According to r2SCAN+rVV10, one Ne atom in phosphosilicate glass (P/Si molar ratio 0.125, simulated as Si32P4O74) (static structure, most stable location in one simulation box, center-to-nearest-atom distance in undisturbed glass: 3.08 Å, shortest contact: Ne···O 3.09 Å) (remark: the glass is a bond-switching model) has a Bader charge of Ne of -0.01 e, a largest displacement of an atom of the glass of 0.01 Å and a strain energy of the glass of 0.00 eV.
According to rev-vdW-DF2//r2SCAN+rVV10, the reaction Si-H* + TiBr4 → Si-TiBr3* + HBr on H-capped silicon (100)-(2×1) surface, one H on each atom of the dimers (in-plane cell area 1.18 nm²) (remark: r2SCAN+rVV10 missed its lab check on barriers) has an activation barrier (from the adsorbed state) of 1.57 eV and a transition-state energy (relative to the separated reactants) of 1.20 eV.
According to r2SCAN + harmonic transition-state theory, migration of the N interstitial in W [Im-3m, No. 229] (at 1 bar N2, assuming a dilute solution and no compound formation) (remark: this method missed its lab check on diffusivities) has a log10 of the permeability in atoms/(m s) (100 °C) of -13.8, a log10 of the permeability in atoms/(m s) (400 °C) of 0.3 and a log10 of the permeability in atoms/(m s) (800 °C) of 7.0.
At the r2SCAN + Landauer transport level, the hcp Ru(0001) / Ca-terminated CrB-type CaSi(010) junction (lowest layer listed first, 6 and 2 surface cells matched, strain within 2%, close-packed rows parallel) (remark: this method missed its lab check on sharp joins of pure metals; an idealized interface; may not be converged; sensitive to the cell, as the crystal has few channels; a lower structure may exist) shows a specific resistance of 11.5 fΩ m², a mean electron reflection probability (incident from the lower Ru) of 96.3 %, a mean electron reflection probability (incident from the upper CaSi) of 51.3 % and a Landauer conductance per area of 0.06440 ×10¹⁵ S/m².
At the r2SCAN+rVV10//rev-vdW-DF2 level, Zn(C2H5)(hfac) on Cu(111) (hfac: hexafluoroacetylacetonate) (remark: the same calculation in rev-vdW-DF2 missed its lab check) shows an adsorption energy (negative if bound) of -1.60 eV and a formation energy (against Zn(s), CH4(g), H2O(g), HF(g) and H2(g)) of 10.68 eV.
At the r2SCAN+rVV10 level, the reaction Si-C + H2 → Si-H + H-C of one molecule with one Si-C bond in a-SiOCN containing 11 at.% H (Si40O40N18C10H14 cell) (at one 1.93 Å bond picked as typical, with the attacked Si bonded to 1 O, 1 N and 2 C, and the leaving C to 4 Si at angles of 102°, 107° and 113° to the bond) (remark: the glass is a bond-switching model; other bonds change too) shows a zero-point correction to the transition-state energy (relative to the free gas and the empty glass) of 0.16 eV.
At the r2SCAN level, an O atom (neighbours In at 2.11 Å (which has 6 O), In at 2.12 Å (4 O), In at 2.20 Å (5 O), In at 2.20 Å (6 O); 2.68 Å from the defect) at an O vacancy holding one H (charge +1; as H on metal; the missing O was bonded to 4 In; nearest metals In at 2.2 Å, In at 2.2 Å, In at 2.3 Å, In at 2.3 Å and In at 3.4 Å) in amorphous 10:1:1 indium-gallium-zinc oxide (remark: such values missed their lab check; a learned potential made the glass) shows a quadrupole coupling C_Q of ¹⁷O of -2.05 MHz and a field-gradient asymmetry η of 0.74.
At the LAK + Boltzmann transport with a constant mean free path level, LuRh4B4 [P42/nmc, No. 137] (at the r2SCAN equilibrium geometry) (remark: the same calculation in r2SCAN missed its lab check) shows an apparent carrier density from the size of the mean Hall coefficient at 295 K of 4.68 ×10²² cm⁻³ and a Hall mobility at 295 K per nm of mean free path of 0.965 cm²/(V s).
According to B2GP-PLYP-D3(BJ)//ωB97X-D3(BJ), the gas-phase ion-pair formation e⁻ + AlMe2(NSi2H6) → AlMe(NSi2H6)⁺ (rearranged) + CH3⁻ + e⁻ (remark: not checked against measurements) has a thermochemical threshold energy at 0 K of 9.63 eV.
At the B2GP-PLYP-D3(BJ)//ωB97X-D3(BJ) level, the electron-impact fragmentation of MoClBr2 gas into the cation MoBr2⁺ and the atomic anion Cl⁻ (remark: not checked against measurements) shows a thermochemical threshold energy at 0 K of 8.79 eV.
According to RPBE//rev-vdW-DF2, the dissociation of adsorbed Mo(CH3C(CH2)(CH3)N)((CH3)3CN) into Mo((CH3)3CN)* and CH3C(CH2)(CH3)N* on Mo(110) (remark: this method puts whole depositions too far uphill; a ligand is bound by another atom than usual; a bond is so stretched that an adsorbate may be little more than its pieces) has a reaction energy (each species adsorbed separately) of -0.11 eV.
According to r2SCAN with half a core hole, an O atom (neighbours Ga at 1.79 Å (which has 4 O), In at 2.09 Å (5 O), In at 2.21 Å (4 O); 2.82 Å from the defect) at an O vacancy (charge 0; the missing O was bonded to 1 In, 1 Ga and 1 Zn; nearest metals In at 1.5 Å, Zn at 1.7 Å, Ga at 2.7 Å, Zn at 2.9 Å and Zn at 3.5 Å) in low-density amorphous structure of InGaZnO4 at 4.75 grams per cubic centimetre (broadened by 1 eV, energy scale aligned to the experimental peak of ZnO) (remark: not checked against measurements; a learned potential made the glass; includes a lasting rearrangement of the glass) has a peak cross-section of the O K-edge absorption (1st of 5 peaks) of 0.93 Mb, a peak cross-section of the O K-edge absorption (2nd of 5 peaks) of 0.95 Mb, a peak cross-section of the O K-edge absorption (3rd of 5 peaks) of 0.93 Mb, a peak cross-section of the O K-edge absorption (4th of 5 peaks) of 0.73 Mb and a peak cross-section of the O K-edge absorption (5th of 5 peaks) of 0.64 Mb.
At the LAK on r2SCAN geometries level, an O atom (bonded to 1 In and 2 Ga; 3.87 Å from the defect) at interstitial H (charge +1; as a hydroxyl; nearest metals Ga at 2.5 Å, Ga at 2.5 Å, Ga at 2.7 Å, Ga at 2.7 Å and Ga at 2.8 Å) in amorphous 1:4:1 indium-gallium-zinc oxide (remark: such values missed their lab check; a learned potential made the glass) shows a quadrupole coupling C_Q of ¹⁷O of 4.71 MHz.
According to optB88-vdW//rev-vdW-DF2, CH3C(CH)NC(CH3)N(a) → CH3C(CH)N(a) + CH3CN(a), NiAl(110), Al/Ni termination (remark: the same calculation in rev-vdW-DF2 missed its lab check) has an activation barrier from the adsorbed reactant of 1.34 eV.
According to PBEsol, LaErO3 [Pnma, No. 62] has a static dielectric constant (at 0 K) of 37.
According to PBEsol on rescaled r2SCAN geometries, an isolated 0.73 nm thick (100) slab of PtAl [P213, No. 198] (6 atomic layers, both surfaces Al/Pt-terminated and cleaved 0.92 Å above the next Al/Pt layer) has a density of states at the Fermi level of 0.355 states/(eV atom).
According to ωB97M-V//ωB97X-D3(BJ), the gas-phase ligand exchange Ti(N(CH3)2)4 + SiH2Cl2 → Ti(N(CH3)2)3Cl + SiH2ClN(CH3)2 (remark: not checked against measurements) has an activation enthalpy at 298 K (from separated reactants, singlet path) of -4.7 kJ/mol.
According to ωB97X-D3(BJ), gaseous B(AsH3)⁻ (triplet, in loosely held pieces, anion of: (arsine)boron) has a Hirshfeld charge on the B atom of -0.52 e and a Hirshfeld spin population on the B atom of 1.30.
At the r2SCAN+rVV10//rev-vdW-DF2 level, SiH4 adsorbed on Ru(0001) precovered with 7.9 O per nm² (1.02 nm² cell) (remark: the same calculation in rev-vdW-DF2 missed its lab check on clean surfaces; it may split as it lands) shows an adsorption energy (negative if bound) of -2.27 eV.
According to rev-vdW-DF2, the reaction Ti(NH3)F2* → Ti(NH3)F* + F* on N/Ti-terminated TiN(100) (remark: this method puts whole depositions too far uphill) has a reaction energy (each species adsorbed separately) of 1.33 eV.
According to ωB97M(2)//PBE0-D3(BJ), the gas-phase reaction RuCpH(CO)2 → RuCp(CO)2 + H (remark: not checked against measurements) has a bond dissociation enthalpy at 298 K of 320.2 kJ/mol.
At the PW6B95-D3(BJ)//ωB97X-D3(BJ) level, an intermediate (IM) formed from AlH(CH3)2 and SiF2 en route to the insertion product Al(SiHF2)(CH3)2 in the gas phase (singlet, both breaking and forming bonds present, off the reaction path) (remark: not checked against measurements) shows an enthalpy at 298 K relative to the separated reactants of -102.5 kJ/mol.
At the transition-state theory on rev-vdW-DF2//r2SCAN+rVV10 level, the reaction O-H* + HfCl4 → O-HfCl3* + HCl at a full inhibitor layer of butylphosphonic acid (bound by BuPO3H2 + OH* → PC4H10O3* + H2O; 4.5 per nm²), less one molecule per cell, on hydroxylated (-111) surface of monoclinic ZrO2, with 4.5 bridging OH groups per nm² (10 Pa gas pressure, 1.33 nm² cell) (remark: not checked against measurements; from a constrained structure, not a true saddle; the reference layer relaxed to a lower form; the true top may be higher; with estimated vibrations) shows a log10 of the rate constant of the reaction from the adsorbed state in s⁻¹ (250 °C) of 3.5.
According to LDA, rock salt GaN with Ca on 16.7% of the cation sites and Hf on 16.7% of the cation sites (stress-free, one quasi-random Ga32Ca8Hf8N48 cell) (remark: not checked against measurements) has a lattice constant a of 4.462 Å.